Au2Sn3In (P-6m2) was studied in r2SCAN, where its ΔHf equals 0.04 eV atom⁻¹. Rb2ZrCl4Br2 (I4/mmm) was studied in PET-MAD-S 1.6+D3(BJ) (machine-learned potential), where its ΔHf equals -2.26 eV atom⁻¹.